Computed values

* Ga0.25Al0.75As–aluminum arsenide heterointerface on GaAs(001): HSE06 with spin–orbit coupling barrier height for electrons going from Ga0.25Al0.75As to AlAs -0.142 eV, barrier height for holes going from Ga0.25Al0.75As to AlAs 0.153 eV, calculated band gap Eg of Ga0.25Al0.75As 1.961 eV, calculated band gap Eg of AlAs 1.971 eV
* InGaP2(112) (P-4m2) [zincblende (110)] deposited on cadmium silicon arsenide (110) (I-42d), lattice match 3: r²SCAN+rVV10 work of separation 1.62 J m-2, smallest atom-to-atom distance between the two slabs 2.29 Å, interfacial dipole step Δ_dip 0.05 eV
* Pnma SrTa2O6(001) on Pnma Sb2S3(100): r²SCAN+rVV10 work of separation 0.65 J m-2, shortest nearest-neighbour distance across the interface 2.32 Å, interface dipole (ID) -0.14 eV
* Pnma PtSi(100) on R-3 CaSnO3(01-12): r²SCAN+rVV10 shortest nearest-neighbour distance across the interface 1.65 Å, interface dipole (ID) 1.18 eV
* AuZn(111) (Pm-3m) deposited on dysprosium chloride (010) (Cmcm): r²SCAN+rVV10 shortest nearest-neighbour distance across the interface 2.96 Å, interface dipole (ID) 0.52 eV
* silver aluminum selenide (101) (I-42d) grown on chromium nitride (100) (Fm-3m): r²SCAN+rVV10 with HSE06 band edges barrier height for holes going from AgAlSe2 to CrN -0.09 eV, barrier height for electrons going from CrN to AgAlSe2 0.60 eV
* zirconium nitride (100) (Fm-3m) deposited on Cu2HgGeS4(110) (I-42m): r²SCAN+rVV10 shortest nearest-neighbour distance across the interface 2.00 Å, interface dipole (ID) -3.36 eV
* 4H-SiC with a Sc0.9Ta0.1O1.6 overlayer: r²SCAN with hybrid band edges (remark: a learned potential made the glass) valence-edge offset (barrier for holes) 2.19 eV
* largely disordered aluminum/hafnium oxide stack, interfacial oxygen 7 nm⁻²: r²SCAN with HSE06 band edges (remark: a learned potential made the glass; doubtful) φBp 4.508 eV
* NbAu2(10-10) (P6/mmm) deposited on magnesium dititanate (001) (Cmcm): r²SCAN+rVV10 shortest nearest-neighbour distance across the interface 1.93 Å, interface dipole (ID) -0.16 eV
* HfGe on AlGaAs2(110): r²SCAN with HSE06 band edges (remark: this method failed its lab check) φBn 0.82 eV, φBp 0.92 eV
* titanium nitride (100) (Fm-3m) deposited on germanium(100) (Fd-3m): r²SCAN+rVV10 shortest nearest-neighbour distance across the interface 2.65 Å, interface dipole (ID) -1.88 eV